LC-ωPBE-D3(BJ)/SMD//B3LYP-D4 gives F⁻-mediated scission of the Si-Si σ bond in SiH₃-SiH₃ in water (cluster model of silicon) (no further explicit solvent waters, etchant at 1 M, associative pathway) (remark: this method missed its lab check; the change with temperature is unreliable; rough, as its top isn't a saddle; with so few waters the barrier may be far off) a base-10 logarithm of the per-bond Eyring rate in s⁻¹ at 80 °C and an etchant concentration of 1 mol L⁻¹ of 5.5.

r2SCAN on HSE06 geometries predicts that a Hf–O defect pair (Hf_Al–Oᵢ) in alpha-aluminum oxide (R3̄c, no. 167) (charge 0, spin 1/2, about C1 symmetry, nucleus: Al with 6 O at 1.83 to 2.03 Å, 1.91 Å from the atom with the most spin) (remark: this charge is never the stable one) has a quadrupole coupling constant CQ(²⁷Al) of 4.63 MHz and a N↑ − N↓ in the atom's Voronoi cell of -0.004 electrons.

a mean-field microkinetic model on optB88-vdW//rev-vdW-DF2 (worse than guessing on published processes) gives thermal ALD of RuAl on Al/Ru-terminated RuAl(110) from RuCp2, then Al(C2H5)3 (doses: 10 Pa for 2 s then 100 Pa for 10 s, with 5 s purges) (remark: this model missed its lab check; the model has no sink for the precursor's carbon, so any that stays limits growth; no growth of RuAl, with solid C favoured; that may be false, as this functional puts deposition too far uphill) a net Al GPC at 100 °C of 0.00 atoms/nm², a net Ru GPC at 100 °C of 0.00 atoms/nm², a net Al GPC at 200 °C of 0.00 atoms/nm², a net Ru GPC at 200 °C of 0.0051 atoms/nm², a net Al GPC at 300 °C of 0.00 atoms/nm² and a net Ru GPC at 300 °C of 0.00 atoms/nm².

LAK ΔSCF on r2SCAN geometries gives an In atom (with a share of the trapped electrons; neighbours O at 2.09, 2.22, 2.25, 2.37 and 2.40 Å; nearest metal In at 2.89 Å; 3.95 Å from the defect) at interstitial H (charge -1; as a hydroxyl; nearest metals In at 2.5 Å, In at 2.5 Å, In at 2.6 Å, In at 2.9 Å and In at 2.9 Å) in amorphous In-Zn oxide (In:Zn = 5:1) (remark: not checked against measurements; a learned potential made the glass; the structure isn't a minimum in HSE06; it may ionize in a larger cell; metals trap two of the electrons, and in HSE06 such forms are almost never as stable as charge +1; includes a lasting rearrangement of the glass; without the cell's charged background, about 0.2 eV higher per unit of positive charge) a ΔEB(In 3d) with respect to the pristine-film In average of -0.54 eV.

RPBE on r2SCAN geometries gives one impact of a neutral 15 eV Ar atom on adsorbate-free Si₀.₅Ge₀.₅(100) with p(2×2) dimer buckling (incident along the normal, aimed at a point 0.1 Å from the highest atom, which is Ge, on a line that passes 0.09 Å from Ge at the top and 1.84 Å from Ge 1.7 Å below the top, slab at 0 K) (remark: not checked against measurements; the slab is thin for this impact; not converged with the k-mesh; one trajectory, not a mean) an E(relaxed slab) + E(departed species at rest) − E(initial slab) − E(free projectile) of 3.33 eV.

GGA-PBEsol gives the band of the antisymmetric deformation of CH3 bonded to Si (6 modes per cell) at the reacting site before the step O-H* + HfCl4 → O-HfCl3* + HCl on α-cristobalite SiO₂(101) with OSi(CH3)3 and OH surface densities of 2.4 and 2.4 nm⁻², respectively (lateral cell size 1.6 nm²) (remark: not checked against measurements; one of several forms of this termination) an infrared intensity per cell for polarization perpendicular to the surface of 4.9 km/mol.

PBE0-D3(BJ)/SMD//B3LYP-D4 predicts that Si(CH₃)(OH)₂–OSiH₃ + HF₂⁻(aq) (Si–O cleavage, low-k SiCOH cluster model) (4 extra explicit H2O, [etchant] = 1 M, associative alternative to the lowest pathway found) (remark: this method missed its lab check) has a Gibbs free energy barrier at 25 °C (largest rise from the reactants or any preceding minimum) of 59.8 kJ mol⁻¹.

optB88-vdW//rev-vdW-DF2 gives the reaction Ni(dmap)2* + H* → Ni(dmap)* + Hdmap* on Ni/Si-terminated NiSi(111) precovered with 2.6 H per nm² (1.54 nm² cell, Hdmap: 1-dimethylamino-2-propanol, dmap: 1-dimethylamino-2-propoxide) (remark: the same calculation in rev-vdW-DF2 missed its lab check on clean surfaces' barriers; the layer rearranges into a higher form than its reference, and a lower one may exist; the barrier may be far too high, as the path may not begin at the reactant's lowest pose; the barrier may be too low, as DFT didn't follow the whole path) an E_act vs. separately adsorbed reactants of 2.44 eV.

r2SCAN+rVV10//rev-vdW-DF2 gives ZnI₂(ads) → ZnI(ads) + I(ads) on the Mo(110) surface (remark: the same calculation in rev-vdW-DF2 missed its lab check; a bond is so stretched that an adsorbate may be little more than its pieces) an energy barrier for the surface reaction from the adsorbed initial state of 0.04 eV.

r2SCAN ΔSCF on HSE06 geometries gives an O atom (bonded to 2 Si at 1.75 Å and 1 Hf at 2.19 Å; 4.4 Å from the defect's centre; 0.3 Å into the amorphous SiO2 from the interface) at an O vacancy (charge +2; 1.9 Å into the amorphous SiO2 from the interface) in a stack of monoclinic HfO₂(001) film on an amorphous SiO₂ substrate (remark: atoms' shifts narrowly missed their lab check; one small model of the interface; includes a wider rearrangement of the stack) a defect-induced shift in the O 1s binding energy of the same atom of 2.12 eV.

r2SCAN+rVV10 predicts that the band of the O-H stretch of hydrogen-bonded OH bonded to In and Zn (one mode per cell) at the reacting site before the step O-H* + O-SiH2(NHtBu)* → (O)2SiH2* + tBuNH2 (earlier: SiH2(NHtBu)2 binds at O-H and loses NHtBu as tBuNH2) on amorphous InGaZnO4 with 6.9 OH per nm² (1.2 nm² cell) (remark: not checked against measurements; one small patch, and a learned potential made the glass) has an infrared intensity per cell for polarization perpendicular to the surface of 5.4 km/mol.

harmonic transition-state theory on optB88-vdW//rev-vdW-DF2 gives CH₃OH* → CH₃O* + H* on Rh(211) at a MeCp precoverage of 1.7 nm⁻² (simulation cell of 1.78 nm² in the surface plane) (remark: the same calculation in rev-vdW-DF2 missed its lab check on clean surfaces' barriers; the layer has a lower arrangement that the search missed) a log10(kf/s⁻¹) at 200 °C of 8.0, a log10(kf/s⁻¹) at 300 °C of 8.9, a log10(kf/s⁻¹) at 400 °C of 9.5 and a log10(k_rev/s⁻¹) at 300 °C, per site at unit coverages of 4.1.

r2SCAN+rVV10 predicts that a Co atom (bonded to N and 3 C) of intact adsorbed Co(CO)3(NO) on hydroxylated (1̄11) face of monoclinic-phase HfO₂ bearing 2.3 terminal and 2.3 bridging OH groups per square nanometer (surface coverage 0.76 nm⁻²) (remark: a bond of the surface opens) has a Co-N bond distance of 1.63 angstrom, a distance from Co to its nearest bonded C neighbour of 1.73 angstrom, a longest Co–C bond length of 1.90 angstrom and a height above the topmost non-hydrogen atom of the adsorbate-free surface of 1.5 angstrom.

rev-vdW-DF2 gives a two-layer MoSSe stack with atomic planes S, Mo, Se, Se, Mo, S from bottom to top, in the intermediate stacking halfway between AbA BcB and AbA CaC (with -2% biaxial strain applied, stacking notation starts at the bottom, capitals mark anions) (remark: not checked against measurements; sensitive to the choice of valence shells) an energy measured from that of the AbA BcB registry of 13.68 meV per unit cell and a van der Waals gap (distance between facing atomic planes) of 3.357 angstrom.

r²SCAN predicts that an O atom (neighbours Ga at 1.82 Å (which has 3 O), Zn at 2.06 Å (5 O), In at 2.10 Å (5 O); 3.1 Å from the defect) at an O vacancy holding one H (charge 0; as H on metal; the missing O was bonded to 1 In, 2 Ga and 1 Zn; nearest metals Zn at 1.7 Å, Ga at 1.9 Å, Ga at 2.3 Å, In at 2.7 Å and Ga at 3.2 Å) in amorphous In-Ga-Zn oxide (In:Ga:Zn = 1:3:6) (remark: a learned potential made the glass; it may ionize in a larger cell; this form is never the stable one in HSE06) has an integrated s spin density within the atom's PAW sphere of 0.008 electrons and a p-orbital spin population in the atom's PAW sphere of 0.045 electrons.

DD-PBE0 on HSE06 geometries gives a Ca-on-Al substitution in wurtzite aluminum nitride (P6₃mc, no. 186) (charge +1, spin 1, about Cs symmetry, nucleus: Al with 4 N at 1.87 to 1.90 Å, 4.54 Å from the atom with the most spin, mean of 2 alike) a quadrupole coupling constant CQ(²⁷Al) of -2.50 MHz and a N↑ − N↓ in the atom's Voronoi cell of 0.005 electrons.